Simulation summary

* Tm4S3 [R-3m]: r2SCAN plasma energy ħω_p (r2SCAN) 2.63 eV, ρ(300 K) for 8 nm × 8 nm wire from r2SCAN 79.0 uOhm cm, electrical resistivity due to phonon scattering at 77 K, calculated with Ziman's formula and the r2SCAN functional 11.83 uOhm cm, Drude scattering time τ at 300 K 11.4 fs, temperature coefficient of resistivity (TCR) due to electron-phonon scattering at 300 K, calculated with r2SCAN 0.355 % per K, ratio of the largest to the smallest principal resistivity calculated with r2SCAN 2.21
* actinium nitride [P6_3mc]: r2SCAN+rVV10 mass density 8.12 g cm⁻³, decomposition energy ΔE_d (compound minus competing phases) 29 meV/atom, E_coh 5.64 eV/atom
* Zr3ScN4 [R-3m], spin-orbit: if heavy: isotropic Eliashberg theory in r2SCAN isotropic Eliashberg T_c (r2SCAN, SOC-corrected where applicable) 9.2 K
* NiMg4La [Pmma]: r2SCAN r2SCAN electron-phonon resistivity at 300 K in the lowest-resistivity direction, including any SOC correction 34.09 uOhm cm
* V3C [P6_322]: r2SCAN formation energy per atom -0.32 eV/atom
* Hg2PbO4 [Pbam]: HSE06 theoretical minimum vertical gap between the valence and conduction bands 0.43 eV, mass density 10.84 g cm⁻³, decomposition energy ΔE_d (compound minus competing phases) 75 meV/atom
* HfGeTe4 [Cmc21]: r2SCAN+rVV10 lattice contribution to the thermal conductivity along a at 300 K (Boltzmann transport, r2SCAN functional) 6.38 W/m-K, lattice thermal conductivity along the b axis at 300 K (BTE, r2SCAN) 0.96 W/m-K, c-axis lattice thermal conductivity at 300 K from the Boltzmann transport equation with r2SCAN 2.49 W/m-K, phonon mean-free-path at a normalised accumulated thermal conductivity of 0.5 at 300 K (Peierls–Boltzmann equation, r²SCAN) 44.5 nm, mean κ_lat at 300 K with no phonon–isotope scattering (r2SCAN phonon BTE) 3.33 W/m-K, relative weight of four-phonon processes in the scattering of heat-conducting phonons at 300 K (r2SCAN Boltzmann transport) 4.0 %
* Be2Co3Lu [P6/mmm], (20-21) slab: PBEsol surface energy per unit area 2.54 J/m²
* Sn2AgSb3 [Cc]: r2SCAN mass density 5.76 g cm⁻³, decomposition energy ΔE_d (compound minus competing phases) 45 meV/atom, E_coh 2.81 eV/atom, Fermi-level density of states 0.05 per eV per atom
* LaPd2Al3 [P6/mmm]: r2SCAN K_0 113 GPa
* SrGeTeO6 [P312]: r2SCAN formation energy per atom -1.99 eV/atom
* Ru3Si7 [Im-3m]: r2SCAN net magnetization 0.00 Bohr magnetons per atom
* calcium-ferrite-type CaGa2O4: r2SCAN (remark: the crystal is unstable) negative of the reaction energy with ice 0.60 eV per molecule
* MnKTe2 [I-4m2]: r2SCAN+DMFT at 600 K with a fixed double counting relative resistivity variation (assumed scattering rate 1/τ → 0.1/τ) 9 %, S²σ (paramagnetic, DMFT, T = 600 K) 0.8 μW/(cm K²), electronic contribution to the thermal conductivity of the paramagnetic phase at 600 K (DMFT) 3.7 W/m-K
* Chevrel-phase lead molybdenum sulfide: r2SCAN, from the Fermi surface average unscreened plasma frequency 1.27 eV
* Sc4LiGe4 [Pnma], (021) slab: r2SCAN surface energy per unit area 1.27 J/m²
* HfZn2Ga [P4/mmm]: r2SCAN+rVV10, from the optical spectrum Drude plasma frequency 5.42 eV
* SnHgK2Te4 [I-42m]: r2SCAN net magnetization 0.00 Bohr magnetons per atom
* Sr3Ga3N5 [P-1]: r2SCAN theoretical minimum vertical gap between the valence and conduction bands 1.89 eV
* Ga2Zn3CdAg2S8 [P1], (01-1) slab: r2SCAN surface energy per unit area 0.37 J/m²
* Cu2AsS4 [I-42m]: r2SCAN+rVV10 (remark: the magnetic order is undecided) net magnetization 0.08 Bohr magnetons per atom
* SbTe2Se6 [C2/m]: Meep, on r2SCAN+rVV10 extinction ratio of the wire-grid polariser at a wavelength of 193 nm 7.3 dB, pass-axis transmittance of the wire grid at 193 nm 26 %
* Ta3SBr7 [Cm]: r2SCAN+rVV10 shear elastic modulus 21 GPa, elastic modulus 52 GPa
* fluoborite (Mg3BO3F3): DD-r2SCANH theoretical bandgap energy 10.54 eV
* NbPtSi [Pnma]: the Boltzmann equation for a metal (on r2SCAN's electron-phonon coupling, with PBEsol's spin-orbit correction) r2SCAN electron mean free path at 300 K, including any spin-orbit correction 2.1 nm, ρ_ph(300 K) from r2SCAN with any SOC correction 122.82 uOhm cm, ρ(300 K) for 8 nm × 8 nm wire (r2SCAN, SOC-corrected where applicable) 121.6 uOhm cm, r2SCAN Drude scattering time τ of electrons at 300 K, including any SOC correction 6.3 fs, ratio of the resistivity along the least conductive direction to that along the most conductive 1.69, lowest principal resistivity ρ_min at 300 K (phonon scattering only) 99.05 uOhm cm
* BeZn3S4 [R3m]: evGW0 theoretical bandgap energy 4.38 eV
* Sr6LaMn(BO3)6 [P-1]: r2SCAN+U mass density 4.37 g cm⁻³, decomposition energy ΔE_d (compound minus competing phases) 5 meV/atom
* PbCu2SiS4 [P3221]: DD-RSH-CAM with spin-orbit coupling theoretical DD-RSH-CAM E_g(min. direct) − E_g(fundamental) 0.17 eV
* pyrochlore lanthanum zirconate: DD-r2SCANH with spin-orbit coupling theoretical bandgap energy 6.46 eV
* Fe3Pd8 [C2/m], (20-5) surface: r2SCAN surface energy per unit area 1.80 J/m²
* cadmium tin phosphide chalcopyrite: r2SCANh (remark: without LO-TO splitting) highest-frequency Γ mode without LO–TO splitting 354 cm^-1
* Sn2Te5 [C2/m]: HSE06 theoretical minimum vertical gap between the valence and conduction bands 0.95 eV